According to DFT-LDA, CaAg2In in Fm-3m (remark: doubtful) has a mean Fermi velocity of 7.946 10⁵ m/s.

According to HSE06 hybrid DFT, AuNb$_2$Hf in P4/mmm (remark: doubtful) has a mean Fermi velocity of 3.564 10⁵ m/s.

At the WC+SOC level, MgScCuPt in P4mm (remark: doubtful) shows a mean Fermi velocity of 5.483 10⁵ m/s.

At the optB88-vdW level, CsCl-type InRh shows a mean Fermi velocity of 3.708 10⁵ m/s.